Compound	Functional	Remark	Result	measured
P-6m2 GaSe(0001) on P63/mmc TlInS2(0001)	r2SCAN+rVV10 with HSE06 band edges	-	valence band offset (GaSe relative to TlInS2) -1.06 eV; conduction band offset (GaSe relative to TlInS2) -0.0655 eV	-
SiC(110) (F-43m)/NdAlO3(10-14) (R-3c)	r2SCAN+rVV10 with HSE06 band edges	4f levels left out	valence band offset (SiC relative to NdAlO3) 3.02 eV; conduction band offset (SiC relative to NdAlO3) -0.437 eV	-
LiCl(100) (Fm-3m)/AgAlS2(103) (I-42d)	r2SCAN+rVV10 with HSE06 band edges	-	valence band offset (LiCl relative to AgAlS2) -1.88 eV; conduction band offset (LiCl relative to AgAlS2) 2.82 eV	-
Fm-3m K2SnCl6(100) on Pmc21 AlGaN2(010) [wurtzite (10-10)]	r2SCAN+rVV10 with HSE06 band edges	-	valence band offset (K2SnCl6 relative to AlGaN2) -2.43 eV; conduction band offset (K2SnCl6 relative to AlGaN2) -3.12 eV	-
NaBr(100) (Fm-3m)/ZnGa2Te4(100) (I-4)	r2SCAN+rVV10 with HSE06 band edges	-	valence band offset (NaBr relative to ZnGa2Te4) -1.18 eV; conduction band offset (NaBr relative to ZnGa2Te4) 2.62 eV	-
F-43m CdS(100) on Fd-3m Si(100)	r2SCAN+rVV10 with HSE06 band edges	-	valence band offset (CdS relative to Si) -1.27 eV; conduction band offset (CdS relative to Si) -0.279 eV	the interface of Si with CdS: valence band offset = 1.55 eV (Si's edge is the higher, 298 K, Si overlayer on cleaved CdS(10-10), valence edges extrapolated linearly, synchrotron photoemission), conduction band offset = 0.24 eV (in size, amorphous Si on cleaved CdS, staggered gaps, photoemission)
SrTiO3(110) (Pm-3m)/Ca3WO6(010) (P2_1/c)	r2SCAN+rVV10 with HSE06 band edges	-	valence band offset (SrTiO3 relative to Ca3WO6) 0.567 eV; conduction band offset (SrTiO3 relative to Ca3WO6) -0.717 eV	-
SrCl2(111) (Fm-3m)/BaMg2Sb2(0001) (P-3m1), fit 2	r2SCAN+rVV10 with HSE06 band edges	-	valence band offset (SrCl2 relative to BaMg2Sb2) -4.55 eV; conduction band offset (SrCl2 relative to BaMg2Sb2) 0.933 eV	-
Fm-3m LiCl(100) on Fm-3m YN(100), fit 2	r2SCAN+rVV10 with HSE06 band edges	-	valence band offset (LiCl relative to YN) -4.01 eV; conduction band offset (LiCl relative to YN) 2.82 eV	-
ScN(100) (Fm-3m)/Y2Ti2O7(100) (Fd-3m)	r2SCAN+rVV10 with HSE06 band edges	-	valence band offset (ScN relative to Y2Ti2O7) 2.40 eV; conduction band offset (ScN relative to Y2Ti2O7) -1.18 eV	-
PbClF(001) (P4/nmm)/CaS(100) (Fm-3m)	r2SCAN+rVV10 with HSE06 band edges	-	valence band offset (PbClF relative to CaS) -1.85 eV; conduction band offset (PbClF relative to CaS) -0.959 eV	-
BaCl2(001) (Pnma)/BaSi2O5(100) (Pnma)	r2SCAN+rVV10 with HSE06 band edges	-	valence band offset (BaCl2 relative to BaSi2O5) 0.0860 eV; conduction band offset (BaCl2 relative to BaSi2O5) -0.344 eV	-
AlP(110) (F-43m)/BN(110) (F-43m)	r2SCAN+rVV10 with HSE06 band edges	-	valence band offset (AlP relative to BN) 1.53 eV; conduction band offset (AlP relative to BN) -2.00 eV	-
BeO(10-10) (P6_3mc)/PrBr3(10-10) (P6_3/m)	r2SCAN+rVV10 with HSE06 band edges	4f levels left out	valence band offset (BeO relative to PrBr3) -0.530 eV; conduction band offset (BeO relative to PrBr3) 4.75 eV	-
Fm-3m NaCl(100) on Fd-3m ZnAl2O4(100)	r2SCAN+rVV10 with HSE06 band edges	-	valence band offset (NaCl relative to ZnAl2O4) -0.376 eV; conduction band offset (NaCl relative to ZnAl2O4) 0.270 eV	-
Na2Te(110) (Fm-3m)/Bi4Ge3O12(110) (I-43d)	r2SCAN+rVV10 with HSE06 band edges	-	valence band offset (Na2Te relative to Bi4Ge3O12) 1.80 eV; conduction band offset (Na2Te relative to Bi4Ge3O12) -0.0584 eV	-
LaGaO3(001) (Pnma)/BiAlO3(11-20) (R3c)	r2SCAN+rVV10 with HSE06 band edges	-	valence band offset (LaGaO3 relative to BiAlO3) -0.411 eV; conduction band offset (LaGaO3 relative to BiAlO3) 1.41 eV	-
P-4m2 AlGaAs2(100) [zincblende (110)] on P21/c Ba3As14(010)	r2SCAN+rVV10 with HSE06 band edges	-	valence band offset (AlGaAs2 relative to Ba3As14) 0.000666 eV; conduction band offset (AlGaAs2 relative to Ba3As14) -0.00768 eV	-
SrCu2O2(100) (I4_1/amd)/MoS2(0001) (P6_3/mmc)	r2SCAN+rVV10 with HSE06 band edges	-	valence band offset (SrCu2O2 relative to MoS2) 0.266 eV; conduction band offset (SrCu2O2 relative to MoS2) 1.91 eV	-
TiO2(110) (P4_2/mnm)/GaS(0001) (P6_3/mmc), fit 2	r2SCAN+rVV10 with HSE06 band edges	-	valence band offset (TiO2 relative to GaS) -2.12 eV; conduction band offset (TiO2 relative to GaS) -1.02 eV	-
ZnAl2O4(100) (Fd-3m)/ZnGa2O4(100) (Fd-3m), fit 2	r2SCAN+rVV10 with HSE06 band edges	-	valence band offset (ZnAl2O4 relative to ZnGa2O4) 0.216 eV; conduction band offset (ZnAl2O4 relative to ZnGa2O4) 1.84 eV	-
P-3m1 Nd2O3(0001) on R-3m YOF(01-12), fit 2	r2SCAN+rVV10 with HSE06 band edges	4f levels left out	valence band offset (Nd2O3 relative to YOF) 0.0625 eV; conduction band offset (Nd2O3 relative to YOF) -1.32 eV	-
R-3m KLaO2(0001) on I4/mmm Ca4P2O(110)	r2SCAN+rVV10 with HSE06 band edges	-	valence band offset (KLaO2 relative to Ca4P2O) -2.59 eV; conduction band offset (KLaO2 relative to Ca4P2O) 0.507 eV	-
I-42d CuAlTe2(110) on F-43m CdS(110)	r2SCAN+rVV10 with HSE06 band edges	-	valence band offset (CuAlTe2 relative to CdS) 1.48 eV; conduction band offset (CuAlTe2 relative to CdS) 1.48 eV	-
SrO(100) (Fm-3m)/MgAs4(100) (P4_12_12)	r2SCAN+rVV10 with HSE06 band edges	-	valence band offset (SrO relative to MgAs4) -2.20 eV; conduction band offset (SrO relative to MgAs4) 1.17 eV	-
InF3(10-11) (R-3c)/ZnP2(001) (P4_32_12), fit 2	r2SCAN+rVV10 with HSE06 band edges	-	valence band offset (InF3 relative to ZnP2) -4.66 eV; conduction band offset (InF3 relative to ZnP2) -0.352 eV	-
As2O5(100) (P2_12_12_1)/Si(100) (Fd-3m)	r2SCAN+rVV10 with HSE06 band edges	-	valence band offset (As2O5 relative to Si) -3.24 eV; conduction band offset (As2O5 relative to Si) -0.563 eV	-
Ar(110) (Fm-3m)/GdTaO4(001) (P2/c)	r2SCAN+rVV10 with HSE06 band edges	4f levels left out	valence band offset (Ar relative to GdTaO4) -2.94 eV; conduction band offset (Ar relative to GdTaO4) 1.87 eV	-
KBr(110) (Fm-3m)/ZnSe(110) (F-43m)	r2SCAN+rVV10 with HSE06 band edges	-	valence band offset (KBr relative to ZnSe) -1.27 eV; conduction band offset (KBr relative to ZnSe) 1.90 eV	-
LaOCl(001) (P4/nmm)/Ge(100) (Fd-3m)	r2SCAN+rVV10 with HSE06 band edges	-	valence band offset (LaOCl relative to Ge) -2.46 eV; conduction band offset (LaOCl relative to Ge) 2.47 eV	-
PbSe(100) (Fm-3m)/SiO2(001) (I-42d)	r2SCAN+rVV10 with HSE06 band edges	-	valence band offset (PbSe relative to SiO2) 4.39 eV; conduction band offset (PbSe relative to SiO2) -3.12 eV	-
K2PtCl4(100) (P4/mmm)/Ge(111) (Fd-3m)	r2SCAN+rVV10 with HSE06 band edges	-	valence band offset (K2PtCl4 relative to Ge) -1.34 eV; conduction band offset (K2PtCl4 relative to Ge) 1.06 eV	-